Simulation summary

the gas-phase dissociative ionization e⁻ + GaMe(NMe2)2 → Ga(NMe2)2 + CH3⁺ + 2 e⁻ | PBE0-D3(BJ)//ωB97X-D3(BJ) (remark: not checked against measurements) | 0 K thermochemical threshold energy 13.17 eV
gas-phase reaction HCOOH → HCO + OH | ωB97M(2)//PBE0-D3(BJ) (remark: not checked against measurements) | enthalpy change for the reaction at 298 K 457.5 kJ/mol
the 180° domain wall on (010) in polar orthorhombic (Pca21) HfO2, with the tetragonal pattern reversed and the polar layers shifted by half a cell, at -2% biaxial strain across the polar axis | PBEsol (remark: not checked against measurements; a lower form on the path isn't counted) | domain-wall energy 275.9 mJ/m² | barrier for rigid one-step wall motion, O staying in its cation tetrahedron 470.4 mJ/m²
1,3-CHD(ads) on Mo(110), chd: 1,3-cyclohexadiene | rev-vdW-DF2 (remark: this method missed its lab check on binding energies) | ΔG_ads (harmonic approximation, 200 °C, 10 Pa) -1.39 eV | ΔG_ads (harmonic approximation, 300 °C, 10 Pa) -1.10 eV | ΔG_ads (harmonic approximation, 400 °C, 10 Pa) -0.82 eV